Calculated properties

With r2SCAN, we obtain for trigonal SrCoIO$_{6}$ (space group #149) a principal component of the electric field gradient at the oxygen site of 12.6 ×10²¹ V/m², a η$_{Q}$(O) of 0.83, an O quadrupolar coupling magnitude of 7.80 MHz and a highest-frequency O NQR line of 2.12 MHz.